Computed values

Formula & Case & Functional & Remark & Result \\
\hline
MoF$_{6}$ adsorbed on GaN(0001) with OH on 3/4 of the top Ga atoms and H$_{2}$O on the remaining 1/4 & molecular adsorption, coverage 0.95 nm⁻² & r2SCAN+rVV10 & not checked against measurements; partly dissociated, with a bond stretched by over 18%; the slab has an unscreened polarization field; the surface is metastable, as it has a lower form; at best metastable, as a reacted form is lower in r2SCAN+rVV10; a bond of the surface opens & binding energy to the surface (negative if bound) -1.47 eV \\
IrF6 adsorbed on Ir(211) precovered with 3.7 B per nm² & 1.09 nm² cell & rev-vdW-DF2 & this method missed its lab check on clean surfaces & ΔE$_{ads}$ (negative for stable adsorption) -4.23 eV \\